{"formula": "phenakite-type LiGaSiO4", "xc": "r2SCAN", "electronic dielectric constant": 2.68, "ionic dielectric constant ε_ion": 3.06, "index of refraction (n)": 1.64, "birefringence δ": 0.020, "sub-bandgap reflectance": 0.058, "optical polarizability [Å³ per formula unit]": 6.96}
{"formula": "defect chalcopyrite ZnIn2Te4", "xc": "HSE06", "electronic dielectric constant": 8.27, "index of refraction (n)": 2.88, "birefringence δ": 0.024, "sub-bandgap reflectance": 0.234, "optical polarizability [Å³ per formula unit]": 39.5}